Computed values

[DFT-r2SCAN] CaYS₂ (No. 12): bulk modulus K = 79 GPa
[SevenNet-0 (machine-learned potential)] Ti₄GaC₂As (No. 187): bulk modulus K = 141 GPa
[PET-MAD-S 1.6 (machine-learned potential)] Sr₂BiF₂ (No. 139): bulk modulus K = 46 GPa
[PET-MAD-S 1.6 (machine-learned potential)] CaMgCu (No. 129): bulk modulus K = 41 GPa
[PET-OMat-S (machine-learned potential)] Na₂CdSTe (No. 156): bulk modulus K = 25 GPa
[EAM (force field)] WCo5Pt6 (Cmmm): bulk modulus K = 240 GPa
[EAM (force field)] MgFe2 (P63/mmc): bulk modulus K = 126 GPa
[DFT-PBEsol] Pb₂CdSe₃ (No. 164): bulk modulus K = 59 GPa
[MACE-MPA-0 (machine-learned potential)] Ag2Cu4As2Se3S5 (Cm): bulk modulus K = 54 GPa
[PET-MAD-S 1.6 (machine-learned potential)] ordered PdIn₀.₅Ga₀.₅ (No. 123): bulk modulus K = 123 GPa
[DFT-PBEsol] CaScCuSe3 (P21/m): bulk modulus K = 58 GPa
[DFT-PBEsol] BaMgIn₃ (No. 119): bulk modulus K = 40 GPa